Simulation summary

Within TASK, a (11-20) film of RbBS2 (about 8 Å thick, with Cs for the outermost Rb) is found to have an ionization potential of 3.9 eV.